With harmonic transition-state theory on rev-vdW-DF2, we obtain for the reaction Rh(acac)(cod)* → Rh(acac)* + cod* on Rh(211) precovered with 7.3 CO per nm² (1.78 nm² cell, acac: acetylacetonate, cod: 1,5-cyclooctadiene) (remark: this method missed its lab check on clean surfaces' barriers; DFT didn't follow the whole path; may be too fast, as any rise to the separated fragments isn't counted) a log10 of the forward rate coefficient in s⁻¹ at 200 °C of -16.3, a log10 of the forward rate coefficient in s⁻¹ at 300 °C of -11.2, a log10 of the forward rate coefficient in s⁻¹ at 400 °C of -7.6 and a common logarithm of the reaction probability per surface collision from the gas phase at 300 °C, layer blocking not included of -13.5. Calculations on the reaction Sc(MeCp)3* → Sc(MeCp)2* + (MeCp)* on Al/Sc-terminated Al3Sc(111) precovered with 3.4 C2H5 per nm² (in-plane cell area 2.03 nm²) with harmonic transition-state theory on RPBE//rev-vdW-DF2 (remark: the surface itself rearranges; the layer rearranges into a higher form than its reference, and a lower one may exist; the barrier may be too high, as the path starts above the reactants' lowest state; only an estimate, as no saddle converged; may be too fast, as any rise to the separated fragments isn't counted; the reactant is unbound in this method, so this means little) yield a log10 of the forward rate coefficient in s⁻¹ at 200 °C of -8.7, a log10 of the forward rate coefficient in s⁻¹ at 300 °C of -5.0 and a log10 of the forward rate coefficient in s⁻¹ at 400 °C of -2.4. Calculations on the reaction SiH2I2* → SiH2I* + I* on Ni/Si-terminated NiSi(111) precovered with 6.9 Cl per nm² (1.16 nm² cell) with harmonic transition-state theory on RPBE//rev-vdW-DF2 (remark: it may split as it lands; the barrier may be too low, as DFT didn't follow the whole path; the reactant is unbound in this method, so this means little) yield a log10 of the forward rate coefficient in s⁻¹ at 200 °C of -8.7, a log10 of the forward rate coefficient in s⁻¹ at 300 °C of -5.0 and a log10 of the forward rate coefficient in s⁻¹ at 400 °C of -2.4. Calculations on the reaction Hf(N(CH3)2)(NH2)(Cp)* → Hf(N(CH3)2)(Cp)* + NH2* on Hf/N-terminated HfN(100) with harmonic transition-state theory on r²SCAN+rVV10//rev-vdW-DF2 (remark: the same calculation in rev-vdW-DF2 missed its lab check on barriers) yield a log10 of the forward rate coefficient in s⁻¹ at 200 °C of 1.5, a log10 of the forward rate coefficient in s⁻¹ at 300 °C of 3.6, a log10 of the forward rate coefficient in s⁻¹ at 400 °C of 5.1 and a log₁₀(k_−1/s⁻¹), reverse step, per site with θ = 1 for each reacting adsorbate, T = 300 °C of 7.1. With harmonic transition-state theory on optB88-vdW//rev-vdW-DF2, we obtain for the reaction SiH2I2* → SiH2I* + I* on Si-terminated tetragonal MoSi2(112) precovered with 3.6 (Cp) per nm² (in-plane cell area 1.65 nm²) (remark: the same calculation in rev-vdW-DF2 missed its lab check on clean surfaces' barriers; the layer rearranges into a higher form than its reference, and a lower one may exist; the search may have missed a lower arrangement of the layer) a log10 of the forward rate coefficient in s⁻¹ at 200 °C of 0.5, a log10 of the forward rate coefficient in s⁻¹ at 300 °C of 2.6, a log10 of the forward rate coefficient in s⁻¹ at 400 °C of 4.0, a log₁₀(k_−1/s⁻¹), reverse step, per site with θ = 1 for each reacting adsorbate, T = 300 °C of 3.5 and a common logarithm of the reaction probability per surface collision from the gas phase at 300 °C, layer blocking not included of -9.6. Calculations on N(CH3)2* release from Mo((CH3)3CN)2(N(CH3)2)2* to form Mo((CH3)3CN)2(N(CH3)2)* on Mo(110) bearing a coadsorbed Al layer of 14.3 atoms per nm² (in-plane cell area 1.75 nm²) with harmonic transition-state theory on r²SCAN+rVV10//rev-vdW-DF2 (remark: the same calculation in rev-vdW-DF2 missed its lab check on clean surfaces' barriers; may be too fast, as any rise to the separated fragments isn't counted) yield a log10 of the forward rate coefficient in s⁻¹ at 200 °C of 11.0, a log10 of the forward rate coefficient in s⁻¹ at 300 °C of 11.3, a log10 of the forward rate coefficient in s⁻¹ at 400 °C of 11.5 and a log10 of the reactive uptake coefficient per gas-surface collision at T = 300 °C of 0.0. Calculations on bond cleavage in N2H4* to yield NH2NH* and H* on Ir(111) with an acetylacetonate adlayer of 1.9 ligands nm⁻² (1.61 nm² cell, acac: acetylacetonate) with harmonic transition-state theory on r²SCAN+rVV10//rev-vdW-DF2 (remark: the same calculation in rev-vdW-DF2 missed its lab check on clean surfaces' barriers) yield a log10 of the forward rate coefficient in s⁻¹ at 200 °C of 6.8, a log10 of the forward rate coefficient in s⁻¹ at 300 °C of 7.7, a log10 of the forward rate coefficient in s⁻¹ at 400 °C of 8.3 and a log₁₀(k_−1/s⁻¹), reverse step, per site with θ = 1 for each reacting adsorbate, T = 300 °C of 6.1. With harmonic transition-state theory on r²SCAN+rVV10//rev-vdW-DF2, we obtain for the step HI* + O* → OH* + I* on the (111) facet of Cu (remark: the same calculation in rev-vdW-DF2 missed its lab check on barriers; probably too high; no saddle, as the path falls straight to the products) a log₁₀(k1/s⁻¹), forward step, per site with θ = 1 for each adsorbed reactant, T = 200 °C of 13.0, a log₁₀(k1/s⁻¹), forward step, per site with θ = 1 for each adsorbed reactant, T = 300 °C of 13.1 and a log₁₀(k1/s⁻¹), forward step, per site with θ = 1 for each adsorbed reactant, T = 400 °C of 13.1. Calculations on the reaction MoH2Cp2* → MoH2(Cp)* + (Cp)* on Mo/N-terminated β-Mo2N(001) with harmonic transition-state theory on optB88-vdW//rev-vdW-DF2 (remark: the same calculation in rev-vdW-DF2 missed its lab check on barriers; an adsorbate's ring lies on the surface, and has nearly left its metal; it probably has a faster way to split) yield a log10 of the forward rate coefficient in s⁻¹ at 200 °C of 12.8, a log10 of the forward rate coefficient in s⁻¹ at 300 °C of 12.9 and a log10 of the forward rate coefficient in s⁻¹ at 400 °C of 13.0. Calculations on the reaction AlH3(N(CH3)3)* → AlH2(N(CH3)3)* + H* on Al-terminated θ-CuAl2(001) precovered with 0.5 iPr-amd per nm² (1.83 nm² cell, iPr-amd: N,N'-diisopropylacetamidinate) with harmonic transition-state theory on rev-vdW-DF2 (remark: this method missed its lab check on clean surfaces' barriers; may be too fast, as any rise to the separated fragments isn't counted) yield a log10 of the forward rate coefficient in s⁻¹ at 200 °C of 7.3, a log10 of the forward rate coefficient in s⁻¹ at 300 °C of 8.4, a log10 of the forward rate coefficient in s⁻¹ at 400 °C of 9.2 and a common logarithm of the reaction probability per surface collision from the gas phase at 300 °C, layer blocking not included of 0.0. With harmonic transition-state theory on rev-vdW-DF2, we obtain for the reaction Ni(CH2CHCH2)(Cp)* → Ni(CH2CHCH2)* + (Cp)* on Ni-terminated δ-Ni2Si(100) (axes b < a < c) precovered with 7.6 H per nm² (in-plane cell area 1.05 nm²) (remark: this method missed its lab check on clean surfaces' barriers; the layer rearranges into a higher form than its reference, and a lower one may exist; an adsorbate's ring lies on the surface, and has nearly left its metal; may be too fast, as any rise to the separated fragments isn't counted) a log10 of the forward rate coefficient in s⁻¹ at 200 °C of 12.4, a log10 of the forward rate coefficient in s⁻¹ at 300 °C of 12.5 and a log10 of the forward rate coefficient in s⁻¹ at 400 °C of 12.6. Calculations on the loss of one H atom from adsorbed RuO3(OH) to the Ru(10-11) surface, leaving RuO4* and H* with harmonic transition-state theory on rev-vdW-DF2 (remark: this method missed its lab check on barriers; a bond is so stretched that an adsorbate may be little more than its pieces; the barrier may be far too high, as the path may not begin at the reactant's lowest pose) yield a log10 of the forward rate coefficient in s⁻¹ at 200 °C of 1.8 and a log10 of the forward rate coefficient in s⁻¹ at 300 °C of 3.8. Calculations on the reaction Ti(CH3)2Cp2* + H* → Ti(CH3)Cp2* + CH4* on Si/Ti-terminated C54-TiSi2(131) (axes a < b < c) with harmonic transition-state theory on RPBE//rev-vdW-DF2 (remark: only an estimate, as no saddle converged) yield a log₁₀(k1/s⁻¹), forward step, per site with θ = 1 for each adsorbed reactant, T = 200 °C of 8.8, a log₁₀(k1/s⁻¹), forward step, per site with θ = 1 for each adsorbed reactant, T = 300 °C of 9.8 and a log₁₀(k1/s⁻¹), forward step, per site with θ = 1 for each adsorbed reactant, T = 400 °C of 10.5. Calculations on the bond-breaking step that turns adsorbed SiF2 into adsorbed SiF plus fluorine adatom on Co/Si-terminated CoSi2(110) with harmonic transition-state theory on optB88-vdW//rev-vdW-DF2 (remark: the same calculation in rev-vdW-DF2 missed its lab check on barriers) yield a log10 of the forward rate coefficient in s⁻¹ at 200 °C of 4.6, a log10 of the forward rate coefficient in s⁻¹ at 300 °C of 6.0, a log10 of the forward rate coefficient in s⁻¹ at 400 °C of 6.9, a log₁₀(k_−1/s⁻¹), reverse step, per site with θ = 1 for each reacting adsorbate, T = 300 °C of 5.8 and a log10 of the reactive uptake coefficient per gas-surface collision at T = 300 °C of 0.0. Calculations on the bond-breaking step that turns adsorbed RuF5 into adsorbed RuF4 plus fluorine adatom on Al/Ru-terminated RuAl(110) with harmonic transition-state theory on rev-vdW-DF2 (remark: this method missed its lab check on barriers; it probably has a faster way to split; further bonds break past the saddle) yield a log10 of the forward rate coefficient in s⁻¹ at 200 °C of 12.6, a log10 of the forward rate coefficient in s⁻¹ at 300 °C of 12.7, a log10 of the forward rate coefficient in s⁻¹ at 400 °C of 12.9, a log₁₀(k_−1/s⁻¹), reverse step, per site with θ = 1 for each reacting adsorbate, T = 300 °C of 3.6 and a log10 of the reactive uptake coefficient per gas-surface collision at T = 300 °C of 0.0. Calculations on the reaction Al(EtCp)(CH3)2* → Al(CH3)2* + (EtCp)* on Al-terminated NiAl(100) with harmonic transition-state theory on r²SCAN+rVV10//rev-vdW-DF2 (remark: the same calculation in rev-vdW-DF2 missed its lab check on barriers; an adsorbate's ring lies on the surface, and has nearly left its metal; no saddle, as the path falls straight to the products) yield a log10 of the forward rate coefficient in s⁻¹ at 200 °C of 12.8, a log10 of the forward rate coefficient in s⁻¹ at 300 °C of 13.1 and a log10 of the forward rate coefficient in s⁻¹ at 400 °C of 13.1. Calculations on the surface reaction CH2CCHC_ads → CH2C_ads + CHC_ads on Ni2Al3(10-11), Al termination with harmonic transition-state theory on optB88-vdW//rev-vdW-DF2 (remark: the same calculation in rev-vdW-DF2 missed its lab check on barriers) yield a log10 of the forward rate coefficient in s⁻¹ at 200 °C of -3.8, a log10 of the forward rate coefficient in s⁻¹ at 300 °C of -0.8, a log10 of the forward rate coefficient in s⁻¹ at 400 °C of 1.3 and a log₁₀(k_−1/s⁻¹), reverse step, per site with θ = 1 for each reacting adsorbate, T = 300 °C of -0.6. With harmonic transition-state theory on RPBE//rev-vdW-DF2, we obtain for the reaction Ti(N(CH3)2)2Cl2* → Ti(N(CH3)2)2Cl* + Cl* on Al-terminated γ-TiAl(110) precovered with 3.7 N(CH3)2 per nm² (in-plane cell area 1.37 nm²) (remark: may include the slab's own magnetism; the program warned about an electronic state; the layer rearranges into a higher form than its reference, and a lower one may exist; may be too fast, as any rise to the separated fragments isn't counted; the reactant is unbound in this method, so this means little) a log10 of the forward rate coefficient in s⁻¹ at 200 °C of -26.0, a log10 of the forward rate coefficient in s⁻¹ at 300 °C of -20.0 and a log10 of the forward rate coefficient in s⁻¹ at 400 °C of -15.8. Calculations on CH3CH2C(ads) → CH3CHC(ads) + H(ads) on Al/Cu-terminated η2-CuAl(001) in the b < c < a axis setting with harmonic transition-state theory on optB88-vdW//rev-vdW-DF2 (remark: the same calculation in rev-vdW-DF2 missed its lab check on barriers) yield a log10 of the forward rate coefficient in s⁻¹ at 200 °C of 2.4, a log10 of the forward rate coefficient in s⁻¹ at 300 °C of 4.2, a log10 of the forward rate coefficient in s⁻¹ at 400 °C of 5.5 and a log₁₀(k_−1/s⁻¹), reverse step, per site with θ = 1 for each reacting adsorbate, T = 300 °C of 4.4. With harmonic transition-state theory on r²SCAN+rVV10//rev-vdW-DF2, we obtain for the elementary step MoO2I* + * → MoOI* + O* on Mo5Si3(110) with Si termination (remark: the same calculation in rev-vdW-DF2 missed its lab check on barriers; the saddle has no imaginary mode on a rigid slab) a log10 of the forward rate coefficient in s⁻¹ at 200 °C of 7.4, a log10 of the forward rate coefficient in s⁻¹ at 300 °C of 8.5, a log10 of the forward rate coefficient in s⁻¹ at 400 °C of 9.2 and a log₁₀(k_−1/s⁻¹), reverse step, per site with θ = 1 for each reacting adsorbate, T = 300 °C of 4.2. With harmonic transition-state theory on r²SCAN+rVV10//rev-vdW-DF2, we obtain for the elementary step AlBr2Cl* → AlBr2* + Cl* on D0₂₃-type ZrAl3(110) with Al termination (remark: the same calculation in rev-vdW-DF2 missed its lab check on barriers) a log10 of the forward rate coefficient in s⁻¹ at 200 °C of 11.6, a log10 of the forward rate coefficient in s⁻¹ at 300 °C of 11.8, a log10 of the forward rate coefficient in s⁻¹ at 400 °C of 12.0, a log₁₀(k_−1/s⁻¹), reverse step, per site with θ = 1 for each reacting adsorbate, T = 300 °C of 11.0 and a log10 of the reactive uptake coefficient per gas-surface collision at T = 300 °C of 0.0.